[DD-RSH-CAM] ordered Hf₀.₅Zr₀.₅O₂ (space group P1̄, #2), P replacing O (PO), chemically ordered alloy, 2i lattice site, neighbour shell of 1 Hf, 2 Zr and 1 O with mean radius 2.20 Å: dNN(P–Hf) at q = -3 = 2.40 Å, off-center displacement of P (charge state -3) = 1.30 Å